RbAsF₄ in C2, no. 5 was studied in DFT-r2SCAN, where its ⟨ε_∞⟩ equals 2.122 and its zero-frequency electronic refractive index (directional average) equals 1.457.
AgAlSnTe₄ in I-4, no. 82 was studied in DFT-PBEsol (remark: doubtful), where its ⟨ε_∞⟩ equals 12.53 and its zero-frequency electronic refractive index (directional average) equals 3.540.
CsK₂InCl₆ in R3, no. 146 (-1% biaxial strain in the (0001) plane) was studied in SG4, where its ⟨ε_∞⟩ equals 2.498, its zero-frequency electronic refractive index (directional average) equals 1.581 and its birefringence Δn (n_e − n_o) equals -0.003.
La₃NOSe₂ in C2/m, no. 12 was studied in DFT-PBEsol, where its ⟨ε_∞⟩ equals 7.196 and its zero-frequency electronic refractive index (directional average) equals 2.683.
Within DFT-r2SCAN, Rb₂LaBiTe₂S₂ in P2/m, no. 10 is found to have a ⟨ε_∞⟩ of 6.325 and a zero-frequency electronic refractive index (directional average) of 2.515.
Within r²SCAN+D3(BJ), BeAlSiP₃ in Cc, no. 9 is found to have a ⟨ε_∞⟩ of 8.371 and a zero-frequency electronic refractive index (directional average) of 2.893.
Within DFT (LDA), GaAlB₃N₅ in R3m, no. 160 is found to have a ⟨ε_∞⟩ of 4.992, a zero-frequency electronic refractive index (directional average) of 2.234 and a birefringence Δn (n_e − n_o) of 0.011.
Ga₂AlP₂As in Cm, no. 8 was studied in DFT-r2SCAN, where its ⟨ε_∞⟩ equals 9.163 and its zero-frequency electronic refractive index (directional average) equals 3.027.
Within EV93, Al₃AsSb₂ in P3m1, no. 156 (remark: doubtful) is found to have a ⟨ε_∞⟩ of 10.29 and a zero-frequency electronic refractive index (directional average) of 3.208.
In experiments on unstrained Bi2O3 (P21/c), the refractive index is 2.45 (at 589 nm). Within r²SCAN+D3(BJ), ε-Bi₂O₃ (-3% biaxial strain in the (100) plane) is found to have a ⟨ε_∞⟩ of 5.200 and a zero-frequency electronic refractive index (directional average) of 2.280.
BaCaScNbO₆ in F-43m, no. 216 was studied in DFT-r2SCAN, where its ⟨ε_∞⟩ equals 4.640, its zero-frequency electronic refractive index (directional average) equals 2.154 and its birefringence Δn (n_e − n_o) equals 0.000.
Within r²SCAN+D3(BJ), Zr3SiO8 in I-42m is found to have a ⟨ε_∞⟩ of 4.617, a zero-frequency electronic refractive index (directional average) of 2.149 and a birefringence Δn (n_e − n_o) of -0.069.